PET-OMat-S (machine-learned potential) run on Fe3CoNi2Zn2N2 (Fmmm, no. 69) finished: formation energy = -0.15 eV/atom